{"compound": "amorphous SiO2 of ordinary density, built by bond switching", "system": "reaction Si-O + H2O → Si-OH + H-O of one molecule with one Si-O bond, at one 1.62 Å bond picked for a low transition state, with the attacked Si bonded to 4 O, and the leaving O to 2 Si at an angle of 122° to the bond", "method": "PBE0-D3(BJ) on r²SCAN+rVV10 geometries", "remark": "barely checked against measurements; the glass is a bond-switching model; probably about 0.2 eV too low, to judge by coupled cluster on molecules; the attacked bond doesn't fully break", "transition-state energy relative to the gas-phase molecule and pristine glass [eV]": 0.38, "activation energy relative to the molecule's lowest-energy state next to the bond [eV]": 0.91}
{"compound": "clean Ru(0001) surface", "system": "reaction [C6H6N]* + RuCpEt(CO)2 → [C6H6N]Ru(C5H5)Et(CO)* + CO (RuCpEt(CO)2 = dicarbonyl(cyclopentadienyl)(ethyl)ruthenium) at a full inhibitor layer of aniline (bound by aniline → C6H6N* + ½ H2; 1.9 per nm²), 1.57 nm² cell", "method": "optB88-vdW//r²SCAN+rVV10", "remark": "not checked against measurements", "ETS relative to the separated reactants [eV]": 0.61, "activation energy Ea referenced to the adsorbed state [eV]": 2.05, "final-state energy with products adsorbed, relative to reactants at infinite separation [eV]": -1.46, "overall energy change of reaction from isolated reactants to isolated products [eV]": 0.64}